DFT results

With PBEsol+U+V (U and V by linear response), we obtain for Sr₂FeTaO₆ (strontium iron tantalum oxide) (P2₁/c) (element: Fe) a largest atomic magnetic moment from PBEsol+U+V of 3.95 Bohr magnetons.
Calculations on CrGeSbO₆ (P4₂nm) (element: Cr) with PBEsol+U+V (U and V by linear response) yield a largest atomic magnetic moment from PBEsol+U+V of 2.46 Bohr magnetons.
Calculations on gamma-Fe₂WO₆ (element: Fe) with PBEsol+U+V (U and V by linear response) yield a largest atomic magnetic moment from PBEsol+U+V of 3.90 Bohr magnetons.
With PBEsol+U+V (U and V by linear response), we obtain for NaLi₂MnO₄ (sodium lithium manganese oxide) (Pmn2₁) (element: Mn) a largest atomic magnetic moment from PBEsol+U+V of 1.56 Bohr magnetons.